Simulation summary

We ran r2SCAN+U on BiEuO₂F (P2₁/m, no. 11) and found that its Curie Weiss temperature is 0.17 K.
When N on S's site in AcSF (P4/nmm) (in the growth that favours it most) is calculated with r2SCAN with HSE06 band edges (remark: further charges may be stable), the formation energy with Fermi level at valence band top (charge +2) is -0.56 eV.
When V_Se in gamma-GaSe (site at 0 0 0.48, multiplicity 3, Wyckoff letter a) is calculated with r2SCAN+rVV10 with HSE06 band edges (remark: further charges may be stable), the zero phonon line (hole capture at charge -1) is 1.06 eV, the relaxation energy (hole capture at charge -1) is 0.38 eV, the mean phonon energy (hole capture at charge -1) is 18 meV, the lower bound on the Huang Rhys factor (hole capture at charge -1) is 21.9, the classical barrier to nonradiative capture (hole capture at charge -1) is 0.30 eV and the emission peak if radiative (hole capture at charge -1) is 0.68 eV.
When InCuTi (P6₃/mmc, no. 194) is calculated with r2SCAN, the Curie Weiss temperature is 8.3 K.
We ran r2SCAN on the Mössbauer signal from 197Au nuclei in Ga₄Au₂Mg₃ (C2/m, no. 12) and found that its quadrupole splitting (Au) is 3.05 mm/s, its field gradient Vzz (Au) is 28.5 ×10²¹ V/m² and its field gradient's asymmetry (Au) is 0.21.
We ran r2SCAN on IrZnAsO₆ (P3̄1c, no. 163) and found that its quadrupole coupling size (Ir) is 112 MHz and its highest NQR line (Ir) is 56.1 MHz.
We ran r2SCAN + SOC on VCrMn (I4mm) and found that its magnetic anisotropy constant is 0.0053 MJ/m³ and its magnetic anisotropy energy is 0.0004 meV per magnetic atom.
When As_Hf in NASICON-type NaHf₂As₃O₁₂ (growth conditions giving the lowest defect formation energy) is calculated with r2SCAN with HSE06 band edges (remark: further charges may be stable), the formation energy with Fermi level at valence band top (charge +1) is -1.34 eV and the formation energy with Fermi level at valence band top (charge -1) is 4.48 eV.
When Ir₂BaGe₂ (Fddd, no. 70) is calculated with r2SCAN, the field gradient Vzz (Ir) is -9.97 ×10²¹ V/m² and the field gradient's asymmetry (Ir) is 0.77.
When HgO₂ (Pbca, no. 61) is calculated with r2SCAN+rVV10, the field gradient Vzz (Hg) is -42.3 ×10²¹ V/m², the field gradient's asymmetry (Hg) is 0.20, the quadrupole coupling size (Hg) is 396 MHz and the highest NQR line (Hg) is 199 MHz.
We ran r2SCAN + SOC on CrMg₁₄CaO₁₆ (Pmmm, no. 47) and found that its orbital moments (spins along a, Cr) is -0.017 μB.
When Sb₄₈Ge₁₆Se₂₉S₇ glass is calculated with r2SCAN with HSE06's shift (remark: a learned potential made the glass; this method failed a lab check: Tauc gap, between like materials), the calculated Tauc gap is 0.621 eV.
We ran r2SCAN on NiCaN (P4₂/mmc, no. 131) and found that its states at the Fermi level is 0.048 per eV per atom.
When ZnIn5Ga (C2/c) is calculated with r2SCAN, the energy above hull is 84 meV/atom.
When the BiOI(001) (P4/nmm)/Ag₂SeO₄(011) (Fddd) heterojunction is calculated with r2SCAN+rVV10 with HSE06 band edges (remark: this method missed its lab check), the conduction offset (film less substrate) is -0.95 eV.
We ran r2SCAN on Ir₂RhNi₂ (P3̄m1, no. 164) and found that its field gradient Vzz (Ni) is -0.59 ×10²¹ V/m², its quadrupole coupling size (Ni) is 2.30 MHz and its highest NQR line (Ni) is 1.15 MHz.